La₂Ru₃CoGa₄ in C222, Ir_Ru center (site 2 of 3), 1 of 9 replaced by DFT-r2SCAN => substitution energy -1.00 eV
Cu₂InBi₂Se₂O₄ in I4/mmm, Ge_In center, 1 of 4 replaced by rVV10 => substitution energy 0.94 eV
Cr₂₃C₆ in Fm3̄m, S_C center, 1 of 6 replaced by DFT-r2SCAN => substitution energy 0.46 eV
Sc₈C₅ in C2/m, Hf_Sc center (site 2 of 3), 1 of 16 replaced by DFT-r2SCAN => substitution energy -0.21 eV